Simulation summary

compound, symmetry, case, functional, result
FeSi-type ruthenium monosilicide, P2_13, "(0 0 1) surface plane, 9.5-Å-thick slab", SevenNet-l3i5 (machine-learned potential), surface energy γ 1.81 J/m^2
trigonal SrZn2AsSb, P3m1, "(11-20) surface plane, 4.3-Å-thick slab", GGA-PBEsol, IP 4.26 eV
Ti2CSn MAX phase, P63/mmc, "V substituting for Ti, under +1.6% of biaxial strain in the (0001) plane (on the ordered crystal's own axes), 1 in 16", SevenNet-l3i5 (machine-learned potential), substitution energy E_sub 0.61 eV
hexagonal ZrMoN2, P-6m2, "(11-20) surface plane, 4.4-Å-thick slab", GGA-PBEsol, mean nearest-neighbour (NN) spacing 2.083 angstrom; z_max − z_min of the slab's atomic positions 3.006 angstrom; minimum interatomic distance 2.003 angstrom